First-principles data

When t-phase ZrO2 (P42/nmc) with 18.8% Sc (cation-site basis) and 4.69% compensating O vacancies (O-site basis) (stress-free, one quasi-random Zr26Sc6O61 cell) is calculated with DFT (LDA) (remark: the same calculation in r2SCAN+rVV10 missed its lab check), the one third of the trace of the static dielectric tensor at fixed strain is 29.2, the minimum principal value of the static relative permittivity tensor at fixed strain is 24.9, the intermediate principal static κ at fixed strain is 29.4 and the maximum principal value of the clamped static dielectric tensor (constant strain) is 33.3.

We ran DFT (r2SCAN) on P21/c Hf0.5Zr0.5O2 with 3.12% of the cations replaced by Sr, charge-balanced by O vacancies at 1.56% site concentration (clamped to the polar phase's (001) plane at 0% biaxial strain, in its own lowest orientation, one quasi-random Zr16Hf15SrO63 cell) (remark: not checked against measurements) and found that its one third of the trace of the static dielectric tensor at fixed strain is 19.1, its static εzz at fixed strain, z along the film normal, the long axis along z and the twofold axis normal to z is 16.2, its ε∞ (mean) is 4.68, its minimum principal value of the static relative permittivity tensor at fixed strain is 15.8, its intermediate principal static κ at fixed strain is 20.6 and its maximum principal value of the clamped static dielectric tensor (constant strain) is 20.9.

When C-doped tetragonal ZrO2 (P42/nmc) with 3.12% of the cation sites substituted (stress-free, one quasi-random Zr31CO64 cell) is calculated with DFT (r2SCAN) (remark: the same calculation in r2SCAN+rVV10 missed its lab check; the tetragonal cell is distorted, and is tetragonal only on average; the cell is held, and may deform if free), the one third of the trace of the static dielectric tensor at fixed strain is 50.3, the minimum principal value of the static relative permittivity tensor at fixed strain is 20.4, the intermediate principal static κ at fixed strain is 53.5 and the maximum principal value of the clamped static dielectric tensor (constant strain) is 77.0.

We ran DFT-PBEsol on monoclinic (P21/c) HfO2 with N on 3.12% of the anion sites and compensating vacancies on 1.56% of the O sites (clamped to the polar phase's (111) plane at +2% biaxial strain, in its own lowest orientation, Hf32O61N2 cell) (remark: not checked against measurements) and found that its one third of the trace of the static dielectric tensor at fixed strain is 19.2, its out-of-plane static dielectric constant (constant strain, long axis ~55° and twofold axis ~55° from the film normal, normal inside the obtuse angle) is 19.7, its ε∞ (mean) is 5.18, its minimum principal value of the static relative permittivity tensor at fixed strain is 16.1, its intermediate principal static κ at fixed strain is 20.3 and its maximum principal value of the clamped static dielectric tensor (constant strain) is 21.2.

We ran DFT-PBEsol on polar orthorhombic (Pca21) Hf0.5Zr0.5O2 with Ca on 6.25% of the cation sites and compensating vacancies on 3.12% of the O sites ((001) film at -2% biaxial strain, one quasi-random Hf15Zr15Ca2O62 cell) (remark: not checked against measurements) and found that its one third of the trace of the static dielectric tensor at fixed strain is 23.0, its static dielectric constant normal to the film at fixed strain is 26.3, its ε∞ (mean) is 5.19, its static k value along the long a-axis at fixed strain is 19.9, its ε22^S (static) is 22.9 and its κ along the polar axis c (static, fixed strain) is 26.3.

We ran DFT (r2SCAN) on tetragonal (P42/nmc) Hf0.5Zr0.5O2 with Nd on 12.5% of the cation sites and compensating vacancies on 3.12% of the O sites (stress-free, one quasi-random Hf14Zr14Nd4O62 cell) (remark: the same calculation in r2SCAN+rVV10 missed its lab check; the tetragonal cell is distorted, and is tetragonal only on average) and found that its one third of the trace of the static dielectric tensor at fixed strain is 45.8, its minimum principal value of the static relative permittivity tensor at fixed strain is 26.0, its intermediate principal static κ at fixed strain is 44.2 and its maximum principal value of the clamped static dielectric tensor (constant strain) is 67.2.

We ran DFT (LDA) on perovskite-structured LaAlO3 ((110) film at +2% biaxial strain, space group C2/c, pseudocubic axes a ≤ b, single domain at 0 K and fixed strain) (remark: not checked against measurements) and found that its average total (electronic + ionic) dielectric constant is 27.8, its out-of-plane static dielectric constant is 25.5, its zero-frequency relative permittivity along a is 26.5, its b-axis static k value is 26.6 and its εc(0) is 30.2.

We ran DFT-PBEsol on perovskite KTaO3 ((001) film at +2% biaxial strain, space group Amm2, pseudocubic axes a ≤ b, single domain at 0 K and fixed strain) (remark: the same calculation in r2SCAN+rVV10 missed its lab check; the cell is polar, so this may be a frozen ferroelectric's response; the soft mode is very sensitive to the pseudopotentials) and found that its average total (electronic + ionic) dielectric constant is 43.1, its out-of-plane static dielectric constant is 52.2, its zero-frequency relative permittivity along a is 38.5, its b-axis static k value is 38.6 and its εc(0) is 52.2.

When the polar Pca2₁ phase of ZrO2 with 6.25 cat.% La and compensating vacancies on 1.56% of O sites, the La filling adjacent cation planes perpendicular to b in turn (stress-free, Zr30La2O63 cell) is calculated with r2SCAN+rVV10, the one third of the trace of the static dielectric tensor at fixed strain is 27.0, the static k value along the long a-axis at fixed strain is 22.6, the ε22^S (static) is 28.1 and the κ along the polar axis c (static, fixed strain) is 30.3.

When rutile TiO2 ((101) film strained 50% of the way to the lattice of IrO2, space group P21/c, the ideal rutile cell's axes, single domain at 0 K and fixed strain) is calculated with r2SCAN+rVV10 with PBEsol's Born charges and ε∞ (remark: this method missed its lab check; functionals disagree over twofold along one direction; undoped rutile TiO2 comes out much too soft), the average total (electronic + ionic) dielectric constant is 280, the out-of-plane static dielectric constant is 357, the zero-frequency relative permittivity along a is 264, the b-axis static k value is 206 and the εc(0) is 369.

We ran DFT-PBEsol on Gd-doped rutile TiO2 with 2 Gd replacing Ti and 1 O vacancy per 16 formula units (lowest arrangement found, stress-free, space group P1, the ideal rutile cell's axes a ≤ b, single domain at 0 K and fixed strain) (remark: the same calculation in r2SCAN+rVV10 missed its lab check; the rutile cell is partly reconstructed; the rutile cell can't hold a distortion that may lower it; the cell is polar, so this may be a frozen ferroelectric's response; undoped rutile TiO2 comes out much too soft) and found that its average total (electronic + ionic) dielectric constant is 81.5, its zero-frequency relative permittivity along a is 70.2, its b-axis static k value is 58.8 and its εc(0) is 116.

We ran r2SCAN+rVV10 on Ce-doped tetragonal HfO2 (P42/nmc) with 6.25% of the cation sites substituted (clamped to the polar phase's (001) plane at -1% biaxial strain, in its own lowest orientation, one quasi-random Hf30Ce2O64 cell) (remark: this method missed its lab check) and found that its one third of the trace of the static dielectric tensor at fixed strain is 58.0, its zero-frequency out-of-plane permittivity, strain-clamped, with in-plane fourfold axis is 82.2, its minimum principal value of the static relative permittivity tensor at fixed strain is 18.2, its intermediate principal static κ at fixed strain is 73.3 and its maximum principal value of the clamped static dielectric tensor (constant strain) is 82.4.

When polar orthorhombic Hf0.5Zr0.5O2 (space group 29) with cation-site Sc at 6.25% and compensating O vacancies on 1.56% of the O sublattice ((111) film at +1% biaxial strain, one quasi-random Hf15Zr15Sc2O63 cell) is calculated with DFT (LDA) (remark: not checked against measurements), the one third of the trace of the static dielectric tensor at fixed strain is 23.7, the static dielectric constant normal to the film at fixed strain is 22.9, the ε∞ (mean) is 5.28, the static k value along the long a-axis at fixed strain is 20.5, the ε22^S (static) is 25.3 and the κ along the polar axis c (static, fixed strain) is 25.2.

When polar orthorhombic ZrO2 (space group 29) with cation-site Nd at 12.5% and compensating O vacancies on 3.12% of the O sublattice (stress-free, one quasi-random Zr28Nd4O62 cell) is calculated with DFT-PBEsol (remark: the polar phase is strongly distorted), the one third of the trace of the static dielectric tensor at fixed strain is 32.6, the static k value along the long a-axis at fixed strain is 24.5, the ε22^S (static) is 33.0 and the κ along the polar axis c (static, fixed strain) is 40.2.

When ZrO2 with the monoclinic P21/c structure and dual cation substitution by Sc (3.12%) and Nb (3.12%) (stress-free, one quasi-random Zr30ScNbO64 cell) is calculated with hybrid DFT (HSE06), the one third of the trace of the static dielectric tensor at fixed strain is 19.6, the minimum principal value of the static relative permittivity tensor at fixed strain is 16.4, the intermediate principal static κ at fixed strain is 20.3 and the maximum principal value of the clamped static dielectric tensor (constant strain) is 22.1.

When tetragonal (P42/nmc) HfO2 co-doped with 6.25 at.% In and 6.25 at.% Ta (cation basis) (stress-free, one quasi-random Hf28In2Ta2O64 cell) is calculated with hybrid DFT (HSE06) (remark: the same calculation in r2SCAN+rVV10 missed its lab check; the tetragonal cell is distorted, and is tetragonal only on average), the one third of the trace of the static dielectric tensor at fixed strain is 50.5, the minimum principal value of the static relative permittivity tensor at fixed strain is 17.3, the intermediate principal static κ at fixed strain is 38.1 and the maximum principal value of the clamped static dielectric tensor (constant strain) is 96.2.

When Ca:ZrO2, tetragonal P42/nmc, 3.12% cation-site substitution with 1.56% compensating and 3.12% additional uncompensated O-site vacancies (stress-free, one quasi-random Zr31CaO61 cell) is calculated with hybrid DFT (HSE06) (remark: the same calculation in r2SCAN+rVV10 missed its lab check), the one third of the trace of the static dielectric tensor at fixed strain is 51.6, the minimum principal value of the static relative permittivity tensor at fixed strain is 20.2, the intermediate principal static κ at fixed strain is 59.0 and the maximum principal value of the clamped static dielectric tensor (constant strain) is 75.4.

When polar orthorhombic Hf0.5Zr0.5O2 (space group 29) with a cation-site Ce fraction of 12.5% ((111) film at 0% biaxial strain, one quasi-random Hf14Zr14Ce4O64 cell) is calculated with r2SCAN+rVV10 (remark: not checked against measurements), the one third of the trace of the static dielectric tensor at fixed strain is 25.6, the static dielectric constant normal to the film at fixed strain is 25.6, the ε∞ (mean) is 5.17, the static k value along the long a-axis at fixed strain is 22.1, the ε22^S (static) is 27.0 and the κ along the polar axis c (static, fixed strain) is 27.7.

We ran DFT (LDA) on t-phase ZrO2 (P42/nmc) with 3.12% Sr (cation-site basis) and 1.56% compensating O vacancies (O-site basis) (clamped to the polar phase's (111) plane at 0% biaxial strain, in its own lowest orientation, one quasi-random Zr31SrO63 cell) (remark: the same calculation in r2SCAN+rVV10 missed its lab check) and found that its one third of the trace of the static dielectric tensor at fixed strain is 42.4, its static κ normal to the film at fixed strain, fourfold axis about 55° off the film normal is 43.0, its minimum principal value of the static relative permittivity tensor at fixed strain is 23.3, its intermediate principal static κ at fixed strain is 47.9 and its maximum principal value of the clamped static dielectric tensor (constant strain) is 55.9.

When P42/nmc Hf0.5Zr0.5O2 containing 3.12 cation% La, 3.12 cation% Gd and compensating vacancies on 1.56% of O sites (stress-free, one quasi-random Hf15Zr15LaGdO63 cell) is calculated with DFT-PBEsol (remark: the same calculation in r2SCAN+rVV10 missed its lab check; the tetragonal cell is distorted, and is tetragonal only on average; the cell is held, and may deform if free; linear only in small fields), the one third of the trace of the static dielectric tensor at fixed strain is 36.6, the minimum principal value of the static relative permittivity tensor at fixed strain is 22.8, the intermediate principal static κ at fixed strain is 39.7 and the maximum principal value of the clamped static dielectric tensor (constant strain) is 47.4.

When rutile TiO2 with 1 Al for Ti and 1 F for O in 8 formula units (lowest arrangement found, (001) film at -2% biaxial strain, space group Cm, the ideal rutile cell's axes a ≤ b, single domain at 0 K and fixed strain) is calculated with r2SCAN+rVV10 with PBEsol's Born charges and ε∞ (remark: this method missed its lab check; undoped rutile TiO2 comes out much too soft), the average total (electronic + ionic) dielectric constant is 86.2, the out-of-plane static dielectric constant is 97.8, the zero-frequency relative permittivity along a is 80.5, the b-axis static k value is 80.5 and the εc(0) is 97.7.

When polar orthorhombic HfO2 (space group 29) with cation-site Cr at 12.5% and compensating O vacancies on 3.12% of the O sublattice (stress-free, one quasi-random Hf28Cr4O62 cell) is calculated with DFT (r2SCAN), the one third of the trace of the static dielectric tensor at fixed strain is 21.4, the static k value along the long a-axis at fixed strain is 19.7, the ε22^S (static) is 21.7 and the κ along the polar axis c (static, fixed strain) is 22.7.

We ran DFT-PBEsol on tetragonal (P42/nmc) Hf0.5Zr0.5O2 co-doped with 6.25 at.% Ca and 6.25 at.% W (cation basis) (stress-free, one quasi-random Hf14Zr14Ca2W2O64 cell) (remark: the same calculation in r2SCAN+rVV10 missed its lab check; the tetragonal cell is distorted, and is tetragonal only on average) and found that its one third of the trace of the static dielectric tensor at fixed strain is 41.5, its minimum principal value of the static relative permittivity tensor at fixed strain is 23.4, its intermediate principal static κ at fixed strain is 44.7 and its maximum principal value of the clamped static dielectric tensor (constant strain) is 56.4.

When P42/nmc Hf0.5Zr0.5O2 containing 3.12 cation% Y, 3.12 cation% Ga and compensating vacancies on 1.56% of O sites (stress-free, one quasi-random Hf15Zr15YGaO63 cell) is calculated with DFT (LDA) (remark: the same calculation in r2SCAN+rVV10 missed its lab check; linear only in small fields), the one third of the trace of the static dielectric tensor at fixed strain is 39.7, the minimum principal value of the static relative permittivity tensor at fixed strain is 20.7, the intermediate principal static κ at fixed strain is 48.6 and the maximum principal value of the clamped static dielectric tensor (constant strain) is 49.8.